Computed values

1. AuAs (Cmcm): r2SCAN electron-phonon coupling constant λ 0.477, electrons' mean free path at 300 K 8.350 nm
2. WMo5 (C2/m): r2SCAN electron-phonon coupling constant λ 0.385, electrons' mean free path at 300 K 13.43 nm
3. Pd2GeSi (Pmc2_1), same cell size and shape as Ni2GeSi: PBEsol electron-phonon coupling constant λ 0.233, electrons' mean free path at 300 K 16.55 nm
4. MoTa2VC2 (Pm): r2SCAN electron-phonon coupling constant λ 0.348, electrons' mean free path at 300 K 6.969 nm
5. MgScInAl (Pmmm): r2SCAN electron-phonon coupling constant λ 0.172, electrons' mean free path at 300 K 20.97 nm
6. WC-type NbN, (10-10) biaxial strain, ε_∥ = -3%, ε_⊥ = 0: PBEsol electron-phonon coupling constant λ 0.112, electrons' mean free path at 300 K 22.75 nm; vs observed: unstrained NbN (phase not stated): electron–phonon coupling constant = 0.95 (femtosecond pump-probe reflectivity)
7. TiNb2Sb (Ama2): PBEsol (remark: doubtful) electron-phonon coupling constant λ 0.986, electrons' mean free path at 300 K 1.268 nm
8. TaW3Mo4 (Pmmm): r2SCAN electron-phonon coupling constant λ 0.241, electrons' mean free path at 300 K 20.21 nm
9. TaPt (Pmma): r2SCAN electron-phonon coupling constant λ 0.522, electrons' mean free path at 300 K 5.134 nm
10. V2Nb2CN3 (Pmm2): r2SCAN electron-phonon coupling constant λ 0.356, electrons' mean free path at 300 K 3.867 nm
11. CaZnGe (F-43m), on the lattice of CaZnSn: PBEsol (remark: doubtful) electron-phonon coupling constant λ 0.202, electrons' mean free path at 300 K 9.524 nm
12. VMo (Cmm2): r2SCAN electron-phonon coupling constant λ 0.472, electrons' mean free path at 300 K 7.695 nm